{"compound": "isolated Ga atom on a suspended pristine 1T-TiS₂ monolayer", "system": "at the transition state for crossing the sheet", "method": "r2SCAN+rVV10", "remark": "the spin state depends on the k-mesh", "Hirshfeld-partitioned spin magnetization on Ga [μ_B]": 0.00, "total magnetic moment [μ_B]": 0}
{"compound": "one Ga atom on free-standing pristine monolayer 1T-SnS2", "system": "where it lands", "method": "r2SCAN+rVV10", "remark": "the spin state depends on the k-mesh", "Hirshfeld-partitioned spin magnetization on Ga [μ_B]": 0.08, "total magnetic moment [μ_B]": 1}
{"compound": "one Ga atom on a suspended graphene membrane with two adjacent carbon atoms missing", "system": "relaxed adsorption geometry", "method": "r2SCAN+rVV10", "remark": "the spin state depends on the k-mesh", "Hirshfeld-partitioned spin magnetization on Ga [μ_B]": 0.00, "total magnetic moment [μ_B]": 0}